Simulation summary

Within r2SCAN meta-GGA, Pd9PtIn2 (P4/mmm, tetragonal) is found to have an EFG Vzz (Pt) of -7.46 ×10²¹ V/m² and an electric field gradient asymmetry η at the platinum nucleus of 0.00.

La3CoBi (Cmmm) was studied in r²SCAN+rVV10, where its DOS at EF with SOC equals 0.77 per eV per atom.

Within r2SCAN meta-GGA, recoil-free γ-ray resonance absorption by iridium-193 in Tm5Ir2 (C2/c, monoclinic) is found to have an Ir Mössbauer ΔEQ of 3.25 mm/s, an EFG Vzz (Ir) of 20.4 ×10²¹ V/m² and an electric field gradient asymmetry η at the iridium nucleus of 0.46.

Ca5Bi2As (Pnma, orthorhombic) was studied in r²SCAN+rVV10, where its Ca–As nearest-neighbor distance equals 2.93 angstrom and its Ca–Bi nearest-neighbor distance equals 3.24 angstrom.

In the lab, MgTi2O5 (Cmcm) shows a band gap of 3.4 eV (pseudobrookite). karrooite (MgTi2O5) (r2SCAN-optimized structure) was studied in G₀W₀@PBE, where its calculated direct gap Eg^dir equals 4.76 eV.

Experimentally, PbCuAsS3 (Pmn21) has a band gap of 1.31 eV (orthorhombic). PbCuAsS3 (Pmn21, orthorhombic) (r2SCAN-optimized structure) was studied in G₀W₀@PBE, where its calculated direct gap Eg^dir equals 1.74 eV.

Cu on In's site in zinc-blende InP (F-43m) was studied in HSE06 hybrid DFT (remark: further charges may be stable), where its zero-phonon line (ZPL) for hole capture at q = -2 equals 0.71 eV.

CrRhIr (I4mm, tetragonal) was studied in r2SCAN meta-GGA, where its Curie-Weiss temperature θCW equals -922 K.

MnZnGa2 (P4/mmm) was studied in r²SCAN with spin–orbit coupling, where its Mn orbital moment for magnetization along the c axis equals 0.016 μB and its orbital magnetic moment of manganese with spins along the a axis equals 0.015 μB.

In0.3125Al0.4375Ga0.25N/GaN on GaN(0001) was studied in HSE06 with spin–orbit coupling, where its Ec(GaN) - Ec(In0.3125Al0.4375Ga0.25N) equals 0.416 eV.

Within r²SCAN shifted to the HSE06 gap, Rb2CaPd3F12 (P-1, triclinic) is found to have a calculated offset of the absorption onset above the band gap of 0.11 eV, an optical absorption edge at 10 μm⁻¹ (direct transitions only) of 3.07 eV, a coefficient of direct absorption for 589 nm light of 0.00 per μm and an ideal solar conversion efficiency of a 0.5 micron thick PV cell without phonon-assisted absorption of 7.3 %.

Hole-type charge carriers in hexagonal GaTe was studied in r²SCAN with spin–orbit coupling (remark: The undoped crystal's own electrons and holes change the coefficient by 10 μV/K or more up to 10¹⁸ per cm³ at 600 K and up to 10¹⁹ at 900 K, and the second set's often at heavier doping and lower temperature too. Those values hang on the gap, and on giving electrons and holes the same relaxation time. r2SCAN usually makes a gap too narrow. HSE06 gives these bands a gap of 0.78 eV), where its thermoelectric power (TEP) at 900 K with doping of 1e+18 per cubic centimetre equals 9 uV/K.

NiC2N4H2 (Pnnm, orthorhombic) (T/K = 300) was studied in r2SCAN meta-GGA, where its κL ∥ a (within one 100 nm grain) equals 4.1 W/mK, its intragrain lattice thermal conductivity along b for a grain size of 100 nm equals 6.1 W/mK and its κL along c in a single 100 nm grain equals 9.5 W/mK.

Within HSE06 with a spin-orbit shift, a vertical GeBi2Te4/CdI2 heterostructure of monolayers is found to have a calculated band gap of CdI2 of 3.116 eV and a calculated band gap of GeBi2Te4 of 0.532 eV.

Mg on Lu's site in scheelite LuNbO4 (I41/a) (in the growth that favours it most) was studied in r²SCAN with HSE06 band edges, where its energy of defect formation with the Fermi level at the gap centre equals 0.61 eV.

Mg on Sm's site in Sr2SmSbO6 (P21/c) (in the growth that favours it most) was studied in r²SCAN with HSE06 band edges, where its energy of defect formation with the Fermi level at the gap centre equals -0.27 eV.

Within r2SCAN meta-GGA, recoil-free γ-ray resonance absorption by iridium-193 in Rh6IrCu (P4/mmm, tetragonal) is found to have an Ir Mössbauer ΔEQ of -0.19 mm/s, an EFG Vzz (Ir) of -1.26 ×10²¹ V/m² and an electric field gradient asymmetry η at the iridium nucleus of 0.00.

Sc2FePd (P4/mmm, tetragonal) was studied in r²SCAN with spin–orbit coupling, where its magnetocrystalline anisotropy K equals -0.90 MJ/m³ and its magnetic anisotropy energy (MAE) equals -0.38 meV per magnetic atom.

Within HSE06 with a spin-orbit shift, Bi2Se3 on phosphorene (remark: unreliable, as it has next to no gap) is found to have a calculated band gap of phosphorene of 1.554 eV and a calculated band gap of Bi2Se3 of 0.792 eV.

Within r²SCAN with HSE06 band edges, an yttrium interstitial in Y3AlO6 (Cmc21, orthorhombic) is found to have an acceptor level (0/-1) below Ec of 0.73 eV.

Ni2IrAu (P4/mmm) was studied in r2SCAN meta-GGA, where its EFG Vzz (Ir) equals 1.92 ×10²¹ V/m² and its electric field gradient asymmetry η at the iridium nucleus equals 0.00.

Holes in NaB3H8 (Pmn21) was studied in HSE06 with spin–orbit coupling, where its peak thermoelectric power factor per relaxation time at 300 K equals 11 ×10¹⁰ W/(m K² s), its peak thermoelectric power factor per relaxation time at 600 K equals 21 ×10¹⁰ W/(m K² s) and its peak thermoelectric power factor per relaxation time at 900 K equals 25 ×10¹⁰ W/(m K² s).

Co(O2)F2 (P2/c, monoclinic) was studied in r²SCAN+U+rVV10, where its conduction-band density-of-states effective mass equals 14 m0, its conduction-band effective DOS at 300 K equals 1.3e+21 per cm³ and its energy separation to the opposite-spin conduction band minimum equals 0.01 eV.

Within r²SCAN with spin–orbit coupling, Li5CrO4 (P2/m, monoclinic) is found to have a mL(Cr) with the spin axis along [1 0 −0.87] of -0.024 μB and a mL(Cr) with the spin axis along [0.97 0 1] of -0.024 μB.

Within r2SCAN meta-GGA, BaPd(PO4)2 (C2/m) (at 300 K) is found to have a τ_median of heat carriers along the axis of smallest κ of 3.6 ps.

Within r²SCAN with spin–orbit coupling, L12 MnPd3 is found to have a Mn orbital moment for magnetization along the c axis of 0.014 μB, a Pd orbital moment for magnetization along the c axis of 0.013 μB, an orbital magnetic moment of manganese with spins along the a axis of 0.014 μB and an orbital magnetic moment of palladium with spins along the a axis of 0.013 μB.

Within r2SCAN meta-GGA, Bi6IrO12 (R-3, rhombohedral) is found to have a magnitude of the Ir quadrupole coupling constant of 88.7 MHz and a highest nuclear quadrupole resonance frequency of iridium of 44.3 MHz.

Y3Ni2PtIn3 (P-62m, hexagonal) was studied in r2SCAN meta-GGA, where its EFG Vzz (Pt) equals 11.5 ×10²¹ V/m² and its electric field gradient asymmetry η at the platinum nucleus equals 0.00.

Amm2 BaTiO3(100) on P63/mmc WSe2(0001) was studied in r²SCAN+rVV10 with HSE06 band edges, where its Ev(BaTiO3) - Ev(WSe2) equals -2.01 eV and its Ec(BaTiO3) - Ec(WSe2) equals 0.11 eV.

Tungsten incorporated on the niobium sublattice in Mg3Nb2O8 (Cmce, orthorhombic) (at the chemical potential limit most favorable to the defect) was studied in r²SCAN with HSE06 band edges, where its defect formation energy at the valence band maximum (q = +1) equals -3.34 eV, its defect formation energy at the valence band maximum (q = 0) equals 1.19 eV, its defect formation energy at the valence band maximum (q = -1) equals 6.49 eV, its defect formation energy at the valence band maximum (q = -2) equals 12.43 eV and its defect formation energy at the valence band maximum (q = -3) equals 18.40 eV.

Within HSE06 hybrid DFT, iodine incorporated on the tellurium sublattice in marcasite-type RuTe2 (Pnnm, orthorhombic) is found to have a donor level (+1/0) above Ev of 0.55 eV, a donor level (+1/0) below Ec of 0.53 eV, an acceptor level (0/-1) above Ev of 0.94 eV and an acceptor level (0/-1) below Ec of 0.14 eV.

Tl2Hg2NiCl8 (C2/m, monoclinic) was studied in r²SCAN+U+rVV10, where its splitting between the top valence band and the next same-spin band equals 0.00 eV.